formula; case; theory; remark; result
indium zinc oxide (amorphous, 1 In per 2 Zn); "H atom (of a hydroxyl; nearest O at 1.030 and 1.49 Å; its O has Zn at 1.95 Å (which has 4 O), Zn at 1.99 Å (4 O), Zn at 2.04 Å (4 O)) at interstitial H (charge +1; as a hydroxyl; nearest metals Zn at 2.4 Å, Zn at 2.6 Å, Zn at 2.6 Å, Zn at 2.6 Å and Zn at 2.7 Å)"; LAK on r2SCAN geometries; "such values missed their lab check, which had only other elements; a learned potential made the glass; the structure isn't a minimum in HSE06"; "²H quadrupole coupling constant C_Q 0.129 MHz; asymmetry η_Q of the quadrupole coupling tensor 0.03"
H/C49-TiSi₂(021) (atomic adlayer, Si-terminated substrate, a < c < b); 1.36 nm² surface supercell; optB88-vdW//rev-vdW-DF2; not checked against measurements; "adlayer formation energy per adsorbate at 0.7/nm², with gas-phase H₂ as the reference state -0.39 eV; adlayer formation energy per adsorbate at 2.2/nm², with gas-phase H₂ as the reference state -0.37 eV; adlayer formation energy per adsorbate at 3.7/nm², with gas-phase H₂ as the reference state -0.34 eV; adlayer formation energy per adsorbate at 11.1/nm², with gas-phase H₂ as the reference state -0.21 eV; adlayer formation energy per adsorbate at 13.3/nm², with gas-phase H₂ as the reference state -0.20 eV; adlayer formation energy per adsorbate at 14.7/nm², with gas-phase H₂ as the reference state -0.19 eV"